Calculations on orthorhombic K2Au8SnGe3 (#42) with PET-OMAD-S (machine-learned potential) (remark: doubtful: the cell and its end members may not have kept one structure) yield a mixing energy relative to KAu4Sn2 and KAu4Ge2 in the I4/mcm structure of 4.467 meV per atom.